Simulation summary

Within PBE0-D3(BJ) on r2SCAN+rVV10 geometries, one triplet O2 molecule in glassy GeS2 (single-cell bottleneck, center-to-nearest-atom distance 2.51 Å in the pristine glass, closest approach 3.06 Å between O and S) (remark: not checked against measurements; a learned potential made the glass; the search can miss sites where the gas takes an electron or reacts) is found to have a bottleneck energy of the easiest permeation path through the glass, relative to the permeant in vacuum of 0.29 eV and a diffusion barrier (highest point on the lowest-barrier path through the glass, relative to the lowest-energy site) of 0.38 eV.